DFT results

With DFT-r2SCAN, we obtain for Zn3(BO3)2 (space group C2/c) an electron effective mass m* of 0.45 m_0.
Calculations on F6 Fr1 Ta1 (space group R-3, rhombohedral) with DFT-r2SCAN yield a volume per atom of 19.1 Å3/atom.
With DFT-r2SCAN, we obtain for Ag3 F14 Zr2 (space group P-1, triclinic) a nearest-neighbour Zr–F distance of 1.95 Å and a nearest-neighbour Ag–F distance of 2.02 Å.
Calculations on Eu(BF4)Cl (space group Pmn21) with DFT-r2SCAN yield an electron effective mass m* of 1.50 m_0.
Calculations on Cu2 Hf1 In2 Ni2 Zr1 (space group P-4m2, tetragonal) with DFT-r2SCAN yield a hafnium electric field gradient (Vzz) of 1.28 ×10²¹ V/m², an asymmetry parameter of the electric field gradient at Hf of 0.00, a Hf quadrupolar coupling magnitude of 105 MHz, a highest pure quadrupole resonance frequency of hafnium of 22.4 MHz, a zirconium electric field gradient (Vzz) of -0.35 ×10²¹ V/m² and an asymmetry parameter of the electric field gradient at Zr of 0.00.
Calculations on Sr3Ge5 (space group Cmcm) with DFT-r2SCAN yield a Re εr at 633 nm wavelength of 9.1 and a dielectric loss factor ε″ at 633 nm wavelength of 12.
With DFT-r2SCAN, we obtain for MnFe3Ni6 (space group P21/m) a DOS at EF of 0.53 per eV per atom.
Calculations on Ca2 Ga1 O6 Ta1 (space group C2/m, monoclinic) with DFT-r2SCAN yield a calcium electric field gradient (Vzz) of -2.52 ×10²¹ V/m², an asymmetry parameter of the electric field gradient at Ca of 0.43, a Ca quadrupolar coupling magnitude of 2.48 MHz, a highest pure quadrupole resonance frequency of calcium of 0.522 MHz, a gallium electric field gradient (Vzz) of 0.92 ×10²¹ V/m² and an asymmetry parameter of the electric field gradient at Ga of 0.98.
With r2SCAN shifted to the HSE06 gap, we obtain for Al1 F12 Na6 (space group R-3, rhombohedral) a threshold energy for direct absorption of 1 per micrometer of 3.56 eV, a theoretical excess of the optical onset over the energy gap of 0.60 eV, a threshold energy for direct absorption of 10 per micrometer of 4.15 eV, a coefficient of direct absorption for 589 nm light of 0.00 per μm and a photovoltaic efficiency limit of a 0.5 μm film from direct optical transitions of 1.5 %.
With r2SCAN+rVV10, we obtain for Cl6 Te1 Tl2 (space group Fm-3m, cubic) an electron density-of-states effective mass of 1.4 m_0, an effective conduction band density of states (300 K) of 4.2e+19 cm^-3, an energy separation between the two lowest conduction bands of 0.97 eV, a mh of 2.8 m_0, a valence-band density-of-states effective mass of 9.6 m_0 and a Nv at 300 K of 7.5e+20 cm^-3.
Calculations on Mg2NiSbO6 (space group P21/m) with r2SCAN+U yield a volume per atom of 10.1 Å3/atom.
With DFT-r2SCAN, we obtain for Cu1 Ga2 Pd1 (space group P4/mmm, tetragonal) an interband part of Im ε(ω) at a photon energy of 0.5 eV of 35, an interband part of Im ε(ω) at a photon energy of 0.75 eV of 35, an interband part of Im ε(ω) at a photon energy of 1 eV of 49, an interband part of Im ε(ω) at a photon energy of 1.25 eV of 35, an interband part of Im ε(ω) at a photon energy of 1.5 eV of 27 and an interband part of Im ε(ω) at a photon energy of 2 eV of 18.
With r2SCAN+U, we obtain for Fe1 Na2 O4 Rh1 (space group P2/m, monoclinic) a mean atomic spin moment of iron including its induced spin density of 5 μ_B.
With DFT-r2SCAN, we obtain for Ge3 Mg1 Pd4 Sr2 (space group P-4m2, tetragonal) a modulus of rigidity (G) of 26.5 GPa, a Young's modulus of 72.2 GPa, a Poisson ratio of 0.36, a mass density of 6.97 g/cc, a hydrostatic bulk modulus of 86.4 GPa and a universal anisotropy index A^U of 0.69.
Calculations on Au1 In6 Sr2 (space group P-3m1, trigonal) with DFT-r2SCAN yield a L* value of 84, a redness (a*) of 0.00, a b* coordinate in CIELAB colour space of 5 and a C* (CIELAB color) of 5.
Calculations on SrScPO (space group Pmc21) with DFT-HSE06 yield a theoretical band gap of 2.21 eV.